Calculated properties

| compound | symmetry | system | theory | remark | result |
|---|---|---|---|---|---|
| K2TlPO4 | Imm2, orthorhombic | (100)-oriented surface, slab thickness = 11.3 Å | r2SCAN+D4 | - | surface energy 0.47 J/m^2 |
| TiCoNi2Si2 | P21/m, monoclinic | - | AM05 | - | electronic density of states near the Fermi level (within about 0.4 eV) 0.670 states/eV per atom |
| SrCd2As2 | P-3m1, trigonal | lithium atom occupying a cadmium lattice site (Li(Cd)), on 1 of 12 sublattice sites | DFT (r2SCAN) | doubtful | substitutional energy -0.44 eV |
| V8GaC4 | P-1, triclinic | neutral vanadium vacancy (Vac(V)) (site 2 of 4), 26-atom simulation cell, with respect to the elemental phases | hybrid DFT (HSE06) | doubtful: it includes the strain energy of another functional's geometry | formation energy 3.67 eV |
| GaI2 | C2/m, monoclinic | neutral gallium on the iodine site (Ga(I)) (2-fold site), cell size N_atoms = 24 | HSE06+D3(BJ) | - | computed largest energy gap near the Fermi level 1.130 eV; computed ε(lowest unoccupied) − ε(highest occupied) 1.130 eV |
| KNa2VO4 | I-42m | (100) surface, 14.3 Å film | hybrid DFT (HSE06) | - | computed E_g^dir 5.018 eV |
| Si2C | Cm | N substituting for C (site 3 of 4), 8.33% N | DFT (r2SCAN) | - | unit-cell parameter a 14.63 Å; cell length b 3.293 Å; unit-cell edge length c 7.247 Å; mean separation between the doped site and its nearest neighbour (NN) 1.588 Å; ΔV_atom/V_atom -0.513 % |
| Pt8Pd | - | (110)-oriented film, ~12 Å slab cut parallel to {100} of the cubic parent structure, with Ni occupying the outermost Pt sites | hybrid DFT (HSE06) | - | electronic density of states near the Fermi level (within about 0.2 eV) 0.572 states/eV per atom; near-E_F spin polarization -50.00 %; maximum local spin moment 1.417 μB |
| Mo5S7SeTe2 | - | 2D sheet | WC | doubtful | ionization potential (IP) 5.58 eV |
| CsCrVCl6 | P312, trigonal | neutral lithium interstitial defect (Li(i)), cell size N_atoms = 27 | hybrid DFT (HSE06) | - | computed ε(lowest unoccupied) − ε(highest occupied) 1.796 eV; total spin magnetic moment of the cell 19 μB; maximum local spin moment 3.056 μB |
| Ga3Al5P8 | Amm2, orthorhombic | neutral phosphorus vacancy (V(P)) (site 6 of 6), cell size N_atoms = 32 | r2SCAN+D3(BJ)-ATM | doubtful | total spin magnetic moment of the cell 1 μB |
| Sc2HfCu | - | (110) film, about 9 Å thick (on the ordered crystal's own axes), with Mn for the outermost Cu | HISS | - | electronic density of states near the Fermi level (within about 0.2 eV) 0.620 states/eV per atom; near-E_F spin polarization 20.11 %; maximum local spin moment 4.476 μB |
| rutile HfO2 | - | - | DFT (r2SCAN) | - | m_e* 0.77 mₑ |
| beta-Y2NCl3 | C2/m, monoclinic | bromine atom occupying a chlorine lattice site (Br(Cl)) (site 2 of 3), on 1 of 18 sublattice sites | hybrid DFT (HSE06) | doubtful: it includes the strain energy of another functional's geometry | substitutional energy 0.47 eV |
| Co2Pt4CuAl | Cm | (010) surface, 5.4 Å film | DFT (r2SCAN) | - | workfunction 4.77 eV |
| HfZrMoZn | F-43m, cubic | (110)-oriented surface, slab thickness = 4.7 Å | r2SCAN+SOC | doubtful: it includes the strain energy of another functional's geometry | surface energy 1.93 J/m^2 |